formula, case, method, remark, base-10 logarithm of the forward reaction rate constant in s⁻¹ at 200 °C, base-10 logarithm of the forward reaction rate constant in s⁻¹ at 300 °C, base-10 logarithm of the forward reaction rate constant in s⁻¹ at 400 °C, "300 °C reverse rate constant per site at unit coverages, log10(k/s⁻¹)"
reaction Ru(cyclo[CH2CHCHCHCHCH])(cymene)* → Ru(cymene)* + cyclo[CH2CHCHCHCHCH]* on Ru(0001), cymene: p-cymene, harmonic transition-state theory on optB88-vdW//rev-vdW-DF2, "the same calculation in rev-vdW-DF2 missed its lab check on barriers; the barrier may be far too high, as the path may not begin at the reactant's lowest pose; no saddle, as the path falls straight to the products", 3.6, 5.3, 6.5, -2.6